First-principles data

Crystal  Symmetry  System  Method  Remark  Result
zincblende Si0.5Ge0.5  -  (O_i + Sb_Si) complex, an ordered alloy, charge -1, Cs symmetry, local vibrational mode: the 7th highest of 8, in a phonon gap  r2SCAN  its lab check passed, but had no case like this  change in harmonic vibrational frequency upon ¹⁸O labeling of the ¹⁶O atom of the defect -4.9 cm-1
InP  -  (H_i + H_i) complex, charge 0, D2d symmetry, local vibrational mode: the highest of 3, mainly a stretch of H-H  r2SCAN  -  isotope shift of the harmonic frequency on replacing both H atoms of the defect with D -1218.4 cm-1; harmonic H/D frequency ratio with both H atoms of the defect replaced by D 1.414
AlAs  -  (O_As + C_As) complex, charge 0, Cs symmetry, local vibrational mode: the 8th highest of 12 found about its light atoms, in a phonon gap  r2SCAN  its lab check passed, but had no case like this; further local modes may be missing  change in harmonic wavenumber when the defect's carbon-12 atom is replaced by carbon-13 -1.0 cm-1
GaN  -  (Be_i + Cd_Ga) complex, charge +1, C1 but nearly Cs symmetry, local vibrational mode: the highest of 7, mainly a stretch of N-Be  r2SCAN  -  harmonic ¹⁴N → ¹⁵N isotope shift for an N atom 1.60 Å from the defect Be atom -7.6 cm-1
AlN  -  (Ga_Al + B_Al) complex, charge +1, C1 symmetry, local vibrational mode: the highest of 2  r2SCAN  -  ¹¹B→¹⁰B isotope shift of the harmonic frequency for the defect's B atom 29.1 cm-1; harmonic ¹⁴N → ¹⁵N isotope shift for an N atom 1.52 Å from the defect B atom -4.9 cm-1
hexagonal La2O3  P-3m1  (H_i + Si_La) complex, charge +2, C1 but nearly Cs symmetry, local vibrational mode: the 5th highest of 7, mainly a stretch of O-Si  r2SCAN  its lab check passed, but had no case like this; may depend on the cell's size and k-points  Δω_harm (²⁸Si→³⁰Si at defect Si) -4.3 cm-1; harmonic wavenumber shift Δν for ¹⁸O-for-¹⁶O substitution at one oxygen atom 1.67 Å from the defect's silicon -29.5 cm-1
4H-SiC  P63mc  C on Si's site next to a vacancy of Si, 4H polytype, charge -2, Cs symmetry, local vibrational mode: the 3rd highest of 4 found about its light atoms, mainly a stretch of C-C, in a phonon gap  r2SCAN  its lab check passed, but had no case like this; the ground state's spin is unsure; further local modes may be missing  change in harmonic wavenumber when the defect's carbon-12 atom is replaced by carbon-13 -3.4 cm-1; Δω_harm (¹²C→¹³C, one C at 1.69 Å from defect C) -12.8 cm-1
cubic BAs  F-43m  Si on As's site next to interstitial H, charge 0, Cs symmetry, local vibrational mode: the 8th highest of 9, in a phonon gap  r2SCAN  its lab check passed, but had no case like this  Δω_harm (²⁸Si→³⁰Si at defect Si) -5.8 cm-1
2H-WSe2  -  (Va_Se + N_Se) complex, 2H polytype, at the measured lattice, charge +1, C3v symmetry, local vibrational mode: the 2nd highest of 2  r2SCAN  -  harmonic wavenumber shift Δν for ¹⁵N-for-¹⁴N substitution at the defect's nitrogen atom -12.1 cm-1
monoclinic HfO2  P21/c  (S_O + Ca_Hf) complex, charge +4, at a 3-fold site of O, C1 symmetry, local vibrational mode: the 2nd highest of 3  r2SCAN  its lab check passed, but had no case like this; the structure may be metastable in r2SCAN  vibrational isotope shift Δν in the harmonic approximation with the defect's S changed from ³²S to ³⁴S -6.0 cm-1